compound & case & functional & remark & per-cell infrared absorption intensity for light polarized normal to the surface [km/mol] \\
\hline
α-cristobalite SiO2(101) with 4.9 single silanols per nm² & band of the O-H stretch of weakly hydrogen-bonded OH bonded to Si (the lower in wavenumber of 2 such; one mode per cell) at the reacting site after the step O-MoOCl3* + H2O → O-MoOCl2(OH)* + HCl (earlier: MoOCl4 binds at O-H and loses Cl as HCl), 1.6 nm² cell & r2SCAN+rVV10 & not checked against measurements; the product may have lower forms & 130 \\